DFT results

DD-r2SCANH gives triclinic CsRbSb2O5 (P1, No. 1) a calculated band gap of 5.78 eV.
HSE gives RbKH2I4 (I422) (+1.5% uniaxial strain along [100]) a calculated band gap of 4.67 eV.
SCAN0 predicts that orthorhombic SrCuCrS3 (Cmcm, No. 63) (spins up-up-down) has a calculated band gap of 2.26 eV.
HSE predicts that Sr2SnTe5 (Cm) has a calculated band gap of 0.00 eV.
optB86b-vdW predicts that orthorhombic FePd2PtNi4 (Pmmm, No. 47) (on the lattice of FeCo2PtNi4) has a calculated band gap of 0.00 eV.
GGA-PBEsol predicts that tetragonal LaMnNP (P4/nmm, No. 129) (spins ferromagnetic) has a calculated band gap of 0.00 eV.
r2SCAN+SOC gives tetragonal Sr2PtAuGa12 (I4/mmm, No. 139) (+2% biaxial strain in the (100) plane) a calculated band gap of 0.00 eV.
DSH predicts that Rb3NaAu2Sb2 (Pm) (on the lattice of K3NaAu2Sb2) has a calculated band gap of 1.61 eV.